DFT results

GeBi2S2Te2 (I-4m2) (at 2 GPa) was studied in DFT (PBEsol), where its volume equals 26.1 A^3/atom.
Within PBE0@PBE, W2SSe3 (Pmn2_1) is found to have a theoretical minimum vertical band gap of 2.287 eV.
Within DFT (r2SCAN), RuCo2Ni2Si10 (I4mm) (at 12 GPa) is found to have a volume of 12.4 A^3/atom.
B2 MnPd (Pm-3m) (+2% uniaxial strain along [001], other dimensions held) was studied in LDA (VWN), where its DOS within ~0.4 eV of E_F equals 0.624 states/eV per atom and its maximum spin magnetic moment on a single atom equals 3.726 Bohr magnetons. In experiments on unstrained MnPd (CuAuI type, P4/mmm), the ordered moment is 4.4 μB (for Mn, 298 K, neutron diffraction).